{"compound": "rhombohedral Al2NP", "space_group": "R3m", "system": "at 5 GPa", "method": "r2SCAN0", "calculated bandgap energy [eV]": 1.3}
{"compound": "ramsdellite TiO2", "space_group": "Pnma", "system": "at 10 GPa", "method": "GGA-PBEsol", "calculated minimum direct band gap [eV]": 2.723, "lab value": "TiO2 (anatase, I41/amd) at ambient pressure: smallest direct gap = 3.5 eV"}